Simulation summary

CuSnSiP3 (Cm)
functional: DFT (PBEsol)
electronic density of states near the Fermi level (within about 0.4 eV): 0.169 states/eV per atom

La4Pt2Pd2As3P (Pmm2)
functional: SevenNet-l3i5 (machine-learned potential)
average volume per atom: 22.4 A^3/atom

TaNb2Mn3 (I4/mmm), I4/mmm-ordered, unlike-pair fraction 67%
functional: DFT (PBEsol)
average volume per atom: 13.9 A^3/atom

SO3 (P21/c), +3% biaxial strain parallel to (001), zero out-of-plane strain
functional: DFT-LDA
computed direct gap Eg,dir: 5.474 eV

Cs3PoF (Pm-3m)
functional: PET-MAD-S 1.6 (machine-learned potential)
average volume per atom: 40.2 A^3/atom

PbTi2NbO6 (Fm-3m), at 8 GPa
functional: DFT (PBEsol)
electronic density of states near the Fermi level (within about 0.2 eV): 0.348 states/eV per atom
spin polarization near EF: 45.81 %
largest atomic spin magnetic moment: 1.818 μB

CoPt6Cu5 (Immm)
functional: DFT (PBEsol)
computed band-gap energy: 0.00 eV

Co2PtPd (P4/mmm)
functional: r2SCAN meta-GGA
electronic density of states near the Fermi level (within about 0.2 eV): 0.785 states/eV per atom
spin polarization near EF: -63.64 %
elastic modulus C11: 416.1 GPa
elastic modulus C12: 73.11 GPa
elastic modulus C13: 149.8 GPa
elastic modulus C33: 301.4 GPa

Hf4PtGa (I422)
functional: r2SCAN meta-GGA
calculated density: 13.89 g cm⁻³
avg. NN distance rNN: 2.777 Å
cell length a: 6.623 Å
cell parameter along the c axis: 5.334 Å
average distance from the Hf site to its 15 nearest neighbors: 3.220 Å

SrPbPCl (Pmm2)
functional: rVV10
threshold energy for strong absorption (10 per micrometer): 1.630 eV
reflectivity R(λ = 589 nm): 29.20 %
refractive index n (λ = 589 nm): 3.061
optical constant k at λ = 589 nm: 0.896
refractive index n (λ = 193 nm): 1.047
optical constant k at λ = 193 nm: 1.068

C2H6Br2SSe (P21/c)
functional: r2SCAN+D3(BJ)-ATM
computed band-gap energy: 2.54 eV

NaBaLaBr6 (P3), -0.5% (0001) biaxial strain
functional: HSE06 hybrid DFT
cell length a: 8.141 Å
cell parameter along the c axis: 4.824 Å
calculated density: 4.670 g cm⁻³
avg. NN distance rNN: 3.107 Å
shortest La nearest-neighbour distance: 3.101 Å
longest La–neighbour distance in the first coordination sphere: 3.199 Å

Pt2RuAl4 (R3m), on the lattice of Ni2RuAl4
functional: HSE06 hybrid DFT
remark: doubtful: the average over energy may be far from the value at the Fermi level itself, and can even change the other way
electronic density of states near the Fermi level (within about 0.2 eV): 0.423 states/eV per atom

Pt2AgAuGa4 (Pm), +1% (010) biaxial strain
functional: PET-OMat-S (machine-learned potential)
average volume per atom: 17.4 A^3/atom

ordered Ba0.5Sr0.5Tl2Te2 (P2/m)
functional: rVV10
computed direct gap Eg,dir: 1.424 eV

C2H10N2OTe3W (P21/c)
functional: HSE06+D3
average volume per atom: 14.4 A^3/atom

YCo2As2 (I4/mmm)
functional: HSE06 hybrid DFT
electronic density of states near the Fermi level (within about 0.2 eV): 0.257 states/eV per atom
spin polarization near EF: -3.81 %
largest atomic spin magnetic moment: 1.078 μB

LiLuPdGe (F-43m)
functional: HSEsol
average volume per atom: 16.1 A^3/atom

Y2FeCoGe4 (C2), +2.25% (001) biaxial strain
functional: DFT-LDA
electronic density of states near the Fermi level (within about 0.4 eV): 0.755 states/eV per atom

La2Ir3CuGa4 (P-4m2)
functional: PET-OMAD-S (machine-learned potential)
average volume per atom: 18.4 A^3/atom

Mn5Ni (Amm2)
functional: r2SCAN meta-GGA
computed band-gap energy: 0.00 eV

SiP4Se7 (P-3m1)
functional: BEEF-vdW
compression modulus: 19 GPa

Cr5Ir (P4/mmm)
functional: SCAN+rVV10
remark: doubtful
average volume per atom: 12.6 A^3/atom

TaNb2VN4 (Pmm2), at 6 GPa
functional: LAK
average volume per atom: 10.4 A^3/atom